DFT results

Crystal; Case; Functional; Result
[Sr(C2H4NO2)(OH)(H2O)6] dissolved in water; "distorted dodecahedral, singlet, ligand bound by 1 carboxyl O; ligand, in any protonation state: glycinate"; ωB97M-V/SMD//B3LYP-D4 with no outer waters; "HOMO energy -9.694 eV; LUMO energy (may be a diffuse state) 0.464 eV; continuum solvation energy -162.3 kJ/mol; dipole moment 9.78 D"
aqueous [Mn(C6H5O7)(OH)(H2O)4]²⁻; "distorted octahedral, sextet, ligand bound by 1 carboxyl O, protonated at alcohol O; ligand, in any protonation state: citrate"; ωB97M-V/SMD//B3LYP-D4 with no outer waters; "HOMO energy -8.412 eV; LUMO energy (may be a diffuse state) 0.717 eV; continuum solvation energy -806.3 kJ/mol; dipole moment (about the center of mass) 18.49 D"
[RuO2(C2H3O2)(OH)(H2O)] dissolved in water; "trigonal bipyramidal, triplet, ligand bound by 1 carboxyl O; ligand, in any protonation state: acetate"; ωB97M-V/SMD//B3LYP-D4 with no outer waters; "HOMO energy -10.297 eV; LUMO energy (may be a diffuse state) -2.124 eV; continuum solvation energy -83.5 kJ/mol; dipole moment 4.77 D"
[Au(C2HO4)(H2O)] dissolved in water; "linear, singlet, ligand bound by 1 carboxyl O, protonated at carboxyl O; ligand, in any protonation state: oxalate"; ωB97M-V/SMD//B3LYP-D4 with no outer waters; "HOMO energy -9.931 eV; LUMO energy (may be a diffuse state) 0.575 eV; continuum solvation energy -123.0 kJ/mol; dipole moment 15.89 D"
aqueous [Cu(C2H3O3)(H2O)]; "distorted T-shaped, singlet, ligand bound by 1 alcohol OH and 1 carboxyl O, protonated at coordinated alcohol O; ligand, in any protonation state: glycolate"; ωB97M-V/SMD//B3LYP-D4 with no outer waters; "HOMO energy -8.807 eV; LUMO energy (may be a diffuse state) 0.570 eV; continuum solvation energy -137.5 kJ/mol; dipole moment 14.37 D"
[Ir(C3H4N2)(OH)(H2O)4]2+ (solvent: water); "octahedral, singlet, ligand bound by 1 ring N, protonated at ring N; ligand, in any protonation state: imidazole"; ωB97M-V/SMD//B3LYP-D4 with no outer waters; "HOMO energy -9.150 eV; LUMO energy (may be a diffuse state) 0.392 eV; continuum solvation energy -881.7 kJ/mol; dipole moment (about the center of mass) 8.12 D"
[Ti(C6H5O3)(OH)(H2O)3]2+ (solvent: water); "distorted octahedral, singlet, ligand bound by 1 carbonyl O and 1 phenolic O; ligand, in any protonation state: maltolate"; ωB97M-V/SMD//B3LYP-D4 with no outer waters; "HOMO energy -9.444 eV; LUMO energy (may be a diffuse state) -0.878 eV; continuum solvation energy -794.2 kJ/mol; dipole moment (about the center of mass) 10.66 D"